Calculated properties

With r2SCAN+rVV10 shifted to the HSE06 gap, we obtain for PbTe (lead telluride) in Cm, no. 8 a calculated onset above band gap of 0.42 eV, an onset of direct absorption at 10 per μm of 1.90 eV, a direct absorption at 589 nm of 21 per μm and an efficiency of an ideal solar cell 0.5 μm thick by direct absorption of 22.8 %.
With r2SCAN+U shifted to the HSE06 gap, we obtain for Sr4FeMoO8 in C2/m a calculated onset above band gap of 1.06 eV, an onset of direct absorption at 10 per μm of 2.29 eV, a direct absorption at 589 nm of 0.11 per μm and an efficiency of an ideal solar cell 0.5 μm thick by direct absorption of 7.7 %.
Calculations on Na3Pm2BiTe6 in C2/m, no. 12 with r2SCAN+rVV10 shifted to the HSE06 gap (remark: 4f levels left out) yield a calculated onset above band gap of 0.35 eV, an onset of direct absorption at 10 per μm of 2.80 eV, a direct absorption at 589 nm of 0.00 per μm and an efficiency of an ideal solar cell 0.5 μm thick by direct absorption of 7.4 %.
Calculations on Cm2(CN2)NCl in Cmmm with r2SCAN shifted to the HSE06 gap yield a calculated onset above band gap of 0.74 eV, an onset of direct absorption at 10 per μm of 3.82 eV, a direct absorption at 589 nm of 0.00 per μm and an efficiency of an ideal solar cell 0.5 μm thick by direct absorption of 3.6 %.
Calculations on Rb2YBiSe4 in P2/m, no. 10 with r2SCAN shifted to the HSE06 gap + SOC yield a calculated onset above band gap of 0.15 eV, an onset of direct absorption at 10 per μm of 2.43 eV, a direct absorption at 589 nm of 1.3 per μm and an efficiency of an ideal solar cell 0.5 μm thick by direct absorption of 19.4 %.
Calculations on K3Ti8O17 in Cm, no. 8 with r2SCAN+U shifted to the HSE06 gap yield a calculated onset above band gap of 0.21 eV, an onset of direct absorption at 10 per μm of 1.83 eV and an efficiency of an ideal solar cell 0.5 μm thick by direct absorption of 25.2 %.
With r2SCAN+rVV10 shifted to the HSE06 gap, we obtain for Ba3Sb4Se9 in P21/c a calculated onset above band gap of 0.08 eV, an onset of direct absorption at 10 per μm of 2.14 eV, a direct absorption at 589 nm of 8.0 per μm and an efficiency of an ideal solar cell 0.5 μm thick by direct absorption of 26.3 %.
With r2SCAN shifted to the HSE06 gap, we obtain for Ca2CdIrO6 in R-3, no. 148 a calculated onset above band gap of 0.24 eV, an onset of direct absorption at 10 per μm of 2.28 eV, a direct absorption at 589 nm of 0.63 per μm and an efficiency of an ideal solar cell 0.5 μm thick by direct absorption of 18.3 %.
With r2SCAN shifted to the HSE06 gap + SOC, we obtain for Ti2Ni2AlBi in I-42d, no. 122 a calculated onset above band gap of 0.34 eV, an onset of direct absorption at 10 per μm of 1.32 eV, a direct absorption at 589 nm of 64 per μm and an efficiency of an ideal solar cell 0.5 μm thick by direct absorption of 17.1 %.
With r2SCAN+U+rVV10 shifted to the HSE06 gap, we obtain for YCrI6 in C2, no. 5 a calculated onset above band gap of 0.24 eV, an onset of direct absorption at 10 per μm of 2.27 eV, a direct absorption at 589 nm of 0.00 per μm and an efficiency of an ideal solar cell 0.5 μm thick by direct absorption of 17.5 %.
Calculations on Cs2KAlSb2 in Ibam with r2SCAN+rVV10 shifted to the HSE06 gap yield a calculated onset above band gap of 0.28 eV, an onset of direct absorption at 10 per μm of 2.25 eV, a direct absorption at 589 nm of 5.8 per μm and an efficiency of an ideal solar cell 0.5 μm thick by direct absorption of 19.9 %.
Calculations on NaGdTe2 in R-3m with r2SCAN+rVV10 shifted to the HSE06 gap yield a calculated onset above band gap of 0.38 eV, an onset of direct absorption at 10 per μm of 2.78 eV, a direct absorption at 589 nm of 0.59 per μm and an efficiency of an ideal solar cell 0.5 μm thick by direct absorption of 15.8 %.
With r2SCAN+rVV10 shifted to the HSE06 gap, we obtain for Mo2Te3S in P3m1, no. 156 a calculated onset above band gap of 0.90 eV, an onset of direct absorption at 10 per μm of 1.56 eV, a direct absorption at 589 nm of 24 per μm and an efficiency of an ideal solar cell 0.5 μm thick by direct absorption of 9.7 %.
Calculations on CsZnPuTe3 in Cmcm, no. 63 with r2SCAN+rVV10 shifted to the HSE06 gap yield a calculated onset above band gap of 0.38 eV, an onset of direct absorption at 10 per μm of 2.23 eV, a direct absorption at 589 nm of 1.8 per μm and an efficiency of an ideal solar cell 0.5 μm thick by direct absorption of 17.9 %.
Calculations on LaCuMnSe3 in P21/m with r2SCAN shifted to the HSE06 gap yield a calculated onset above band gap of 0.39 eV, an onset of direct absorption at 10 per μm of 2.78 eV, a direct absorption at 589 nm of 1.9 per μm and an efficiency of an ideal solar cell 0.5 μm thick by direct absorption of 19.6 %.
Calculations on Ca9Y3Co4O24 in P1 with r2SCAN+U shifted to the HSE06 gap yield a calculated onset above band gap of 0.03 eV, an onset of direct absorption at 10 per μm of 1.82 eV, a direct absorption at 589 nm of 27 per μm and an efficiency of an ideal solar cell 0.5 μm thick by direct absorption of 30.8 %.